Simulation summary

| Crystal | Space group | System | Theory | Remark | Substitution energy E_sub [eV] |
|---|---|---|---|---|---|
| In4GaAl2N7 | Cm | Sn_In (site 1 of 4), 1-in-8 replacement | LDA | doubtful: it includes the strain energy of another functional's geometry | 0.7 |
| ZrTaMo2S8 | P-6m2 | Se substituting for S (site 1 of 4), 1 in 32 | PET-OMAD-S (machine-learned potential) | doubtful: it includes the strain energy of another functional's geometry | 0.5 |